First-principles data

| Crystal | Space group | System | Functional | ΔE_sub [eV] |
|---|---|---|---|---|
| A15 V₃Pt | Pm3̄n | Bi(V), 1 of 24 replaced | r2SCAN+SOC | 2.66 |
| Ti₂InN | P6₃/mmc | Na(In), 1 of 8 replaced | PBEsol | 1.72 |